Simulation summary

| compound | symmetry | case | method | remark | result |
|---|---|---|---|---|---|
| a-InGaO (In:Ga = 1:5) | - | O atom (bonded to 3 Ga; 3.94 Å from the defect) at interstitial H (charge -1; as H on metal; nearest metals Ga at 1.6 Å, Ga at 2.9 Å, In at 3.4 Å, In at 3.4 Å and Ga at 3.5 Å) | LAK on r2SCAN geometries | such values missed their lab check; a learned potential made the glass; usually not the lowest form at this charge | C_Q (e²qQ/h) of ¹⁷O 5.10 MHz |
| ScAl7N8 | Cm | Cd on Sc's site, an ordered alloy, in the growth that favours it most, with chemical potentials relative to the elements of 0 eV for Cd and -3.33 eV for Sc | r2SCAN with HSE06 band edges + a polaron self-interaction correction | the host itself is unstable; the chemical potentials are unsure; not checked against measurements | defect formation energy of the 0 charge state for E_F at the valence band edge 3.00 eV |
| Si(100)(2×1) with two H atoms per dimer (one on each Si) | - | etch step H2O2(g) → H2O (near the surface, with no covalent bond to it) + O (on the site's neighbour Si and a further Si), with the surface's Si-Si parted (the first reaction of H2O2 near the Si-Si back bond of (*Si)2(*SiH)SiH; biaxially strained by -2%), in-plane cell area of 1.14 nm² | RPBE//r2SCAN+rVV10 | not checked against measurements | reactant adsorption energy (negative if bound) 0.17 eV |
| the reaction Mo(EtCp)* → Mo* + (EtCp)* on Mo(110) | - | - | harmonic transition-state theory on optB88-vdW//rev-vdW-DF2 | the same calculation in rev-vdW-DF2 missed its lab check on barriers; an adsorbate's ring lies on the surface, and has nearly left its metal | log₁₀ of the forward rate constant k_f (s⁻¹) at 200 °C 10.6; log₁₀ of the forward rate constant k_f (s⁻¹) at 300 °C 11.0; log₁₀ of the forward rate constant k_f (s⁻¹) at 400 °C 11.3 |
| Al₂O₃ (amorphous, 7.2 surface OH per nm²) | - | C atom (bonded to 2 H, N and C; one of 6 alike) of intact adsorbed Ta(NtBu)(NEt2)3, θ = 0.45 nm⁻² | HSE06 ΔSCF on r2SCAN+rVV10 geometries | its lab check passed, but had no case like this; one small patch, and a learned potential made the glass; the surface is metastable, as it has a lower form; at best metastable, as a reacted form is lower | C 1s BE (vs. E_vac of the adsorbate-free surface, one-point calibration to experiment) 290.02 eV |
| a-GaZnO (Ga:Zn = 1:2) | - | O atom (bonded to 1 Ga and 2 Zn at 1.83 to 1.95 Å), defect-free, melt-quenched sample 6 | HSE06 on r2SCAN geometries | such values missed their lab check; a learned potential made the glass; the sign means little, as η is near 1 | C_Q (e²qQ/h) of ¹⁷O 4.55 MHz |
| bare tetragonal W₂N(001), of the β-Mo₂N type | - | ordered monolayer of the thiol C10H5F17S (R-SH → RS* + ½ H2, R = 1H,1H,2H,2H-perfluorodecyl), coverage 2.18 molecules nm⁻², 2 per surface cell | r2SCAN+rVV10 on rev-vdW-DF2 geometries | not checked against measurements | surface work function prior to functionalisation 3.92 eV |
| initially bare c-TaN(100), with 2.6 N per nm² each exchanged for 3 Cl | - | reaction N(surface) + 3 HCl(g) → 3 Cl(surface) + NH3(g), cell area 0.77 nm² | RPBE//r2SCAN+rVV10 | not checked against measurements; r2SCAN+rVV10's magnetism here may be an artefact; the starting surface has a lower form | average reaction energy from zero to this coverage -3.17 eV; avg. reaction energy, initial coverage 1.3 nm⁻², final coverage as stated -2.76 eV |
| interstitial Y in amorphous Ru₅₀Zr₅₀ | - | largest-void insertion with ionic relaxation, mean of the per-site values | RPBE on r2SCAN geometries | not checked against measurements; a learned potential made the glass | solution energy relative to bulk Y 0.68 eV; dissolution energy at the saddle point of the lowest-barrier hop, relative to bulk Y 2.16 eV |
| thermal ALD of ZrAl3 on Al-terminated D023-ZrAl3(110) from ZrCpCl3, then Al(C2H5)3 | - | doses: 10 Pa for 2 s then 100 Pa for 10 s, with 5 s purges | a mean-field microkinetic model on r2SCAN+rVV10//rev-vdW-DF2 (worse than guessing on published processes) | this model missed its lab check; the model has no sink for the precursor's carbon, so any that stays limits growth; no growth of ZrAl3, with solid ZrC favoured; that may be false, as this functional puts deposition too far uphill | net GPC (Al, 100 °C) 0.00 atoms/nm²; net GPC (Zr, 100 °C) 0.00 atoms/nm² |
| solid Mg(C12H27N2Si)2 (C12H27N2Si has SMILES CC(C)(C)[N-][Si](C)(C)CN1CCCCC1) | - | molecular crystal, space group P21/c, 4 formula units per primitive cell | rev-vdW-DF2 | this method missed its lab check on differences between like compounds; this functional's sublimation energies depend on the pseudopotentials | sublimation energy at 0 K without ZPE 158.4 kJ/mol; ΔH_sub(298 K) estimated as ΔE_static − 2RT 153.4 kJ/mol; negative of the intermolecular lattice energy 162.6 kJ/mol; conformational energy change from the in-crystal to the relaxed gas-phase geometry -4.2 kJ/mol |
| YAG (Y3Al5O12) | Ia-3d | interstitial Fe | hybrid DFT (HSE06) | a lower state may be missing; this method missed its lab check on levels | PL FWHM (300 K, electron capture, initial charge +3) 0.75 eV |
| polar orthorhombic (Pca21) ZrO2 with La on 12.5% of the cation sites and compensating vacancies on 3.12% of the O sites | - | clamped to the polar phase's (001) plane at -2% biaxial strain, in its own lowest orientation, one quasi-random Zr28La4O62 cell | r2SCAN+rVV10 | not checked against measurements; the best-oriented polar phase is strongly distorted | shortest edge length of the pseudo-cubic unit cell 5.037 Å; intermediate pseudocubic lattice parameter 5.169 Å; longest edge of the pseudocubic cell 5.330 Å |
| gaseous GaMe3(py)⁺ | - | doublet, cation of: trimethyl(pyridine)gallium | ωB97X-D3(BJ) | - | smallest gallium–carbon internuclear separation (central atom to ligand) 1.947 Å; longest Ga–C distance from the central atom to a ligand 2.429 Å; Ga-N internuclear distance 2.036 Å; minimum bond angle θ(C–Ga–C) 98 degrees; largest carbon–gallium–carbon bond angle 138 degrees; smallest angle between Ga–C and Ga–N bonds at the same Ga atom 95 degrees |
| diffusion of the pair of substitutional Cl and a vacancy on Ru sites in bulk CsCl-type RuAl | - | - | DFT (PBEsol) | not checked against measurements | migration activation energy 2.36 eV |
| HfZrO4 | Pc | Si on Hf's site next to W on Hf's site, polar orthorhombic phase, Hf and Zr in alternate (001) planes, charge 0, spin 1, about C1 symmetry, nucleus: W with 7 O at 1.97 to 2.37 Å, part of the defect and with the most spin | hybrid DFT (HSE06) | transition-metal guests' couplings missed their lab check; the orbital term is left out, and may be large; the isotropic part lacks core polarization; in a test radical the isotropic part was over 25% off the all-electron value | b(¹⁸³W) (hyperfine tensor with A∥ = a + 2b) 10.7 MHz |
| hydroxylated rutile SnO2(110), with 4.7 terminal OH and 4.7 bridging OH per nm² | - | reaction O-H* + O-SnMe3* → (O)2SnMe2* + CH4 (later ligand exchange; following O-H* + SnMe4 → O-SnMe3* + CH4; the grafted Sn is bonded to one O of the surface), 1.29 nm² cell | RPBE//r2SCAN+rVV10 | r2SCAN+rVV10 missed its lab check on barriers; sensitive to the slab's thickness | activation barrier 1.13 eV; activation energy of the reverse reaction starting from the adsorbed products 1.61 eV |
| β-Si₃N₄ | - | complex of a carbon-for-nitrogen substitution and an aluminum-for-silicon substitution, lowest formation energy configuration for each q | DFT (r2SCAN) | the supercell may bias an open shell's anisotropy; not checked against measurements | lowest principal value of the defect elastic dipole, q = +1, Fermi energy at the valence-band maximum (expansion positive) -4.1 eV; intermediate principal value of the elastic dipole tensor (positive = expansive) for charge state +1, Fermi level at the VBM 12.1 eV; maximum eigenvalue of the elastic dipole tensor P_ij for q = +1 and E_F = E_VBM (positive = expansive) 18.3 eV |
| hydroxylated monoclinic-phase HfO₂ (1̄11), OH site density 2.3 per nm² terminal plus 2.3 per nm² bridging | - | reaction W(CO)6 → W(CO)5* + CO (neutral ligand's displacement), surface supercell of 1.31 nm² | rev-vdW-DF2//r2SCAN+rVV10 | not checked against measurements; the barrier may be largely the molecule's release from another site | transition state energy with respect to the isolated reactants 0.69 eV; activation energy of the reverse reaction starting from the adsorbed products 0.73 eV |
| rutile TiO₂ | P4₂/mnm | nickel-for-titanium substitution, charge +2, spin 1, about Cs symmetry, nucleus: O with 1 Ni at 1.87 Å and 2 Ti at 1.92 to 2.09 Å, 2.62 Å from the atom with the most spin | r2SCAN on HSE06 geometries | a lower, rearranged state exists; the ground state is unsure; in a test radical the isotropic part was over 25% off the all-electron value | ¹⁷O isotropic hyperfine coupling constant -4.88 MHz; ¹⁷O dipolar hyperfine coupling T (A∥ = a_iso + 2T) -1.65 MHz |
| interstitial H near the pseudomorphic In₀.₅Ga₀.₅P/GaAs(001) interface | - | 5.3 Å into In₀.₅Ga₀.₅P from interface 1, bonded to 1 P in charge state +1 and to 1 Ga in charge state -1 | hybrid DFT (HSE06) | one site in one model; a metastable level; its depth differs with its charge; this method missed its lab check | E(+1/0) − E_V, with E_V of GaAs 1.22 eV; depth of the (+1/0) level below the GaAs conduction band minimum 0.03 eV; E(+1/0) − E_V, with E_V of In₀.₅Ga₀.₅P 1.57 eV; depth of the (+1/0) level below the In₀.₅Ga₀.₅P conduction band minimum 0.19 eV; E(0/-1) − E_V, with E_V of GaAs 0.50 eV; depth of the (0/-1) level below the GaAs conduction band minimum 0.75 eV |
| zincblende GaP | - | complex of a silicon-for-gallium substitution and a cadmium-for-gallium substitution, charge 0, Cs symmetry, local vibrational mode: the highest of 3, mainly a stretch of P-Si | PBEsol at r2SCAN's lattice | - | harmonic mode frequency ω (64-site supercell, Brillouin zone sampled at one point) 464 cm⁻¹ |
| reaction Rh(EtCp)(chd)(g) + 69/2 O3(g) → Rh(s) + 13 CO2(g) + 69/2 O2(g) + 17/2 H2O(g) | - | chd: 1,3-cyclohexadiene | ωB97M-V with measured sublimation enthalpies | this method missed its lab check | ΔH(298 K) of reaction -140.29 eV |
| dimerized Si₀.₅Ge₀.₅(100)-(2×1) with all dimer atoms singly capped by chlorine | - | etch step (*Si)2SiCl2 → the surface without it + SiCl2(g) (SiCl2 leaving; once the site has reacted with 1 HCl), at the Si that starts bonded to Cl at 2.06, Cl at 2.07, Si at 2.36 and Si at 2.38 Å, whose 2.36 Å bond breaks, whose 2.38 Å bond breaks, 1.22 nm² cell | transition-state theory on r2SCAN+rVV10 | this method missed its lab check on barriers; a lower path may exist; includes the strain of a crowded layer; one random arrangement of the alloy; other bonds change too; the products lie above the transition state | log10 of the barrier-crossing rate constant in s⁻¹ at 25 °C -24.9; log10 of the barrier-crossing rate constant in s⁻¹ at 250 °C -8.3; log10 of the barrier-crossing rate constant in s⁻¹ at 600 °C 0.5 |
| Ge dangling-bond defect of the Ge_2O≡Ge type near the interface of HfO₂ on Ge(001) | - | 0.4 Å into the Ge from interface 2, the lower (001) face of Ge against HfO2, total charge 0, reaction: Ge• + H2O → Ge-OH + H | LC-ωPBE | one path at one site in one model; the start was held apart, and is no minimum; the released atom ends up bonded, not free; may include a change elsewhere in the stack; the path dips below its start; not checked against measurements | ΔE_IS vs. DB⁰ + H₂O(g) 0.09 eV |
| reaction Si₂H₆* → SiH₃SiH₂* + H* on Si-terminated CoSi₂(111) precovered with 2.7 (Cp) per nm² | - | A = 1.49 nm² | rev-vdW-DF2 | not checked against measurements; the layer rearranges into a higher form than its reference, and a lower one may exist; the search may have missed a lower arrangement of the layer | reaction energy E_rxn, non-interacting separate adsorbates -0.57 eV |
| 4H-SiC(0001) slab with one OH adsorbed on every first-layer Si atom | - | band of the antisymmetric deformation of CH3 bonded to N (mixed with the umbrella of CH3 bonded to N; 12 modes per cell) at the reacting site after the step O-H* + Hf(NMe2)4 → O-Hf(NMe2)3* + HNMe2, simulation cell of 1.0 nm² | r2SCAN+rVV10 | an idealized termination; the product may have lower forms | intensity-weighted mean harmonic frequency 1493 cm⁻¹; harmonic frequency ω of the deuterated analog (D for H) 1073 cm⁻¹ |
| the first intermediate in the aqueous cleavage of the Ge-Ge bond of GeH2-Ge on an edge of a ten-atom cage cut from germanium and capped with H, as on a (100) face (a cluster model of germanium) by F⁻ | - | 3 further explicit waters, etchant at 1 mol/L, direct path with no adduct; at this point: with the bond broken and a new group on the center | B3LYP-D4/C-PCM | - | Ge–Ge distance to the leaving group 4.614 Å; new-bond length d(Ge–F) 1.851 Å; bond angle between the newly attached and departing groups 129 degrees |
| bare Co(0001) | - | ordered monolayer of the phosphonic acid C10H6F17O3P (R-PO(OH)2 → RPO3H* + ½ H2, R = 1H,1H,2H,2H-perfluorodecyl) | r2SCAN+rVV10 on rev-vdW-DF2 geometries | not checked against measurements; a small difference, which magnifies errors | reaction energy ΔE_r per molecule inserted into the monolayer (from 2.72 to 3.17 molecules/nm², negative if downhill) -5.4 eV; reaction energy ΔE_r per molecule inserted into the monolayer (from 3.17 to 3.81 molecules/nm², negative if downhill) -3.5 eV |
| polar orthorhombic (Pca21) Hf0.5Zr0.5O2 with Sr on 6.25% of the cation sites and W on 6.25% of the cation sites | - | stress-free, one quasi-random Hf14Zr14Sr2W2O64 cell | r2SCAN+rVV10 | not checked against measurements | arithmetic mean of the Voigt and Reuss bulk moduli 194 GPa; VRH shear modulus 100 GPa |
| m-ZrO₂ | - | complex of a tantalum-for-zirconium substitution and a strontium-for-zirconium substitution, charge -2, spin 1/2, about C1 symmetry, nucleus: Zr with 7 O at 1.99 to 2.32 Å, 3.92 Å from the atom with the most spin | hybrid DFT (HSE06) | - | atomic spin population (Voronoi partitioning) 0.032 electrons; s-orbital spin population in the atom's PAW sphere 0.002 electrons; d contribution to the site's PAW-sphere spin magnetisation 0.025 electrons |
| plasma-free (thermal) ALD of Ru on Ru(101̄5) (pulse order: Ru(acac)2(CO)₂, O₃, H₂) | - | doses: 10 Pa for 2 s then 100 Pa for 10 s then 100 Pa for 10 s, with 5 s purges, acac: acetylacetonate | a mean-field microkinetic model on rev-vdW-DF2 (worse than guessing on published processes) | this model missed its lab check; every site acts as a step edge in the model; the model has no sink for the precursor's carbon, so any that stays limits growth; no growth of Ru; that may be false, as this functional puts deposition too far uphill; not yet steady | net GPC (Ru, 100 °C) 0.022 atoms/nm² |